Computed values

With HSE06 on r2SCAN geometries, we obtain for an O atom (bonded to 1 In and 2 Ga at 1.84 to 2.11 Å) (the higher in coupling of 2 such) in amorphous InGaZnO4 of low density (5.24 g/cm³) (defect-free, quenched sample 1) (remark: such values missed their lab check; a learned potential made the glass) a ¹⁷O quadrupolar coupling constant C_Q of 5.31 MHz.